Computed values

crystal; space group; case; functional; remark; result
dissociation of adsorbed OH into adsorbed H and O on Pt(111); -; -; harmonic transition-state theory on optB88-vdW//rev-vdW-DF2; the same calculation in rev-vdW-DF2 missed its lab check on barriers; "decadic logarithm of the forward rate coefficient in s⁻¹ at 200 °C 3.7; decadic logarithm of the forward rate coefficient in s⁻¹ at 300 °C 5.3; decadic logarithm of the forward rate coefficient in s⁻¹ at 400 °C 6.5; log10 of the site-normalized backward rate constant in s⁻¹ at unit coverages, 300 °C 4.7"
amorphous HfO2 with 6.7×10¹⁴ OH/cm²; -; "reaction O-H* + Hf(NEtMe)4 → O-Hf(NEtMe)3* + HNEtMe (Hf(NEtMe)4 = tetrakis(ethylmethylamido)hafnium) at a full inhibitor layer of bis(dimethylamino)dimethylsilane (bound by SiMe2(NMe2)2 + H* → SiC4H12N* + C2H7N; 1.7 per nm²), 1.19 nm² supercell, gas pressure 10 Pa"; transition-state theory on optB88-vdW//r2SCAN+rVV10; "not checked against measurements; a surface atom is drawn up, over an unknown barrier; one patch of a glass that a learned potential made; with estimated vibrations"; "k_B T² d ln k_des/dT for the gaseous product at 250 °C 0.42 eV; log10 k_des (k_des in s⁻¹) for the gaseous product at 250 °C 10.8"
excess Al atom in non-crystalline Y2O3; -; +1 charge state, average over supercells; PBEsol on r2SCAN geometries; "not checked against measurements; a learned potential made the glass; charge or spin leaves the guest in some cells; a saddle is unconfirmed; a lower path may be missing"; energy barrier to migrate 10 Å from the most stable site 3.25 eV
native oxide of tungsten, modeled as amorphous WO3 with 4.1 OH per nm²; -; "reaction C2H3O2* + H* → AcOH at a full inhibitor layer of acetic acid (bound by AcOH + OH* → C2H3O2* + H2O; 3.4 per nm²), supercell area of 1.46 nm²"; transition-state theory on ωB97M-V//r2SCAN+rVV10; "r2SCAN+rVV10 missed its lab check on layers' densities and losses; one patch of a glass that a learned potential made"; "k_B T² d ln k_des/dT for the gaseous product at 250 °C 0.83 eV; log10 k_des (k_des in s⁻¹) for the gaseous product at 250 °C 10.3"
hydroxylated α-Al2O3(0001) termination with 15.3 μ-OH/nm²; -; "Zr atom (in Cl2Zr; bonded to 2 Cl, and to 4 O of the surface) of the adsorbed product of the step O-H* + O-ZrCl3* → (O)2ZrCl2* + HCl (earlier: ZrCl4 binds at O-H and loses Cl as HCl), areal coverage of 0.73 per square nanometer"; HSE06 ΔSCF on r2SCAN+rVV10 geometries; "not checked against measurements; the product may have lower forms; less sure for a transition metal in a compound"; E_B(Zr 3d5/2) − E_B(Zr 3d5/2 of Zr bonded to 4 Cl in gas-phase ZrCl4) -3.56 eV
gaseous SiHFClI; -; name: chlorofluoroiodosilane; binary-encounter-Bethe (BEB) theory on Hartree-Fock orbitals with an ωB97M-V threshold; not checked against measurements; "peak value of the total electron ionisation cross-section Q_ion 11.6 Å²; electron kinetic energy at the ionisation cross-section peak (E_peak) 68 eV"
gas-phase reaction C6H5NH2 + cyclo[OSiH2OSiH2OSiH2OSiH2] → C6H5NHSiH2OSiH2OSiH2OSiH2OH; -; "second reactant: a molecular model of a siloxane ring of four Si; surface modeled: silica"; PW6B95-D3(BJ)//ωB97X-D3(BJ); not checked against measurements; enthalpy of reaction at 298 K 17.3 kJ mol⁻¹
bare Mo(110); -; "surface Mo atom (bonded to H and 10 Mo, and to Al of the adsorbate; 0.1 Å above the adsorbate-free surface's top heavy atom) beside reacted AlHMe2 (split into CH3Al (on Mo), H (on Mo) and CH3 (on Mo)), coverage 0.89 per nm²"; r2SCAN ΔSCF on r2SCAN+rVV10 geometries; "its lab check passed, but had no case like this; other products may be lower"; "Mo 3d5/2 core-electron binding energy (CEBE) from E_F on a scale anchored to one measured line 227.75 eV; Mo 3d5/2 relative binding energy (substrate line set to zero) -0.15 eV; initial-state contribution to the Mo 3d5/2 core-level shift relative to the substrate peak -0.05 eV; relaxation contribution to the Mo 3d5/2 chemical shift with respect to the substrate peak -0.10 eV"
β-silicon nitride; -; P_Si, charge 0, spin 1/2, about C1 symmetry, nucleus: Si with 4 N at 1.73 Å, 4.9 Å from the atom with the most spin; r2SCAN on HSE06 geometries; this charge is never the stable one; Voronoi spin population of the atom 0.011 electrons
amorphous In-Ga-Zn-O (In:Ga:Zn = 5:1:3); -; "O atom (bonded to 4 In; 3.02 Å from the defect) at interstitial H (charge +1; as a hydroxyl; nearest metals Zn at 2.3 Å, In at 2.6 Å, In at 2.7 Å, In at 2.7 Å and Zn at 3.0 Å)"; HSE06 on r2SCAN geometries; "such values missed their lab check; a learned potential made the glass"; ¹⁷O quadrupolar coupling constant C_Q 2.02 MHz
ditungsten carbide; P-31m; copper interstitial migration; PBEsol on r2SCAN geometries; not checked against measurements; "E_m in the (001) plane 1.94 eV; upper limit on the migration energy for diffusion in all three dimensions 3.13 eV; transition-state solution energy of Cu, highest saddle, vs. elemental bulk Cu 5.22 eV"
wurtzite AlN doped with 16.7% Lu on the cation sites; -; (0001) film, biaxial strain ε = -2%, one Al40Lu8N48 quasirandom cell, no domain walls; PBEsol; the same calculation in r2SCAN+rVV10 missed its lab check; d33,f along the film normal 4.48 pm/V